Formula  Symmetry  System  Theory  Formation energy E_f [eV]
Pb2STe  #166  neutral Pb-on-Te antisite (Pb_Te), 32 atoms per supercell, pure elements as reference  DFT (r2SCAN)  2.5